Calculated properties

r²SCAN run on SrBi2O6 [P-31m], uniaxially strained by +3% along [11-20] finished: energy at which optical absorption first reaches 10 per micrometre = 2.713 eV, spectral reflectance at 589 nm = 16.71 %, 589 nm refractive index = 2.376, 193 nm refractive index = 2.153, extinction coefficient at 193 nm = 0.685
LDA run on GeScGaTe4, two-dimensional structure (remark: doubtful) finished: E_vac − E_F = 5.74 eV
r2SCAN+SOC run on NbMoInC [P-3m1] finished: volume = 15.2 Å³/atom
HSE06 run on Pd2Co3Pt2Ni [I-4m2], under biaxial strain of +1.5% in the (100) plane, other dimensions fixed finished: theoretical band-gap energy = 0.00 eV
PBEsol run on MnPd3Ni4 [I4/mmm] finished: C13 = 163.8 GPa, C33 = 264.0 GPa, C44 = 121.9 GPa, maximum spin magnetic moment on a single atom = 3.458 μB, Poisson's ratio (Voigt–Reuss–Hill average) = 0.307, longitudinal wave speed c_L in a polycrystal = 5.545 km/s
r²SCAN run on Sc4P2SbAsO16 [Immm], uniaxially strained by -1.2% along [010] finished: energy at which optical absorption first reaches 10 per micrometre = 5.103 eV, spectral reflectance at 589 nm = 12.75 %, 589 nm refractive index = 2.111, extinction coefficient at 589 nm = 0.005, 193 nm refractive index = 2.348, extinction coefficient at 193 nm = 0.795
TASK run on Ba2LaRuO6 [R-3], uniaxially strained by -1.6% along [1-100] finished: net spin moment = 0.30 μB/atom
PBEsol run on Nb2MoO8 [Cmm2] (remark: without LO-TO splitting) finished: highest phonon wavenumber at q = 0 (without LO–TO splitting) = 939 cm^-1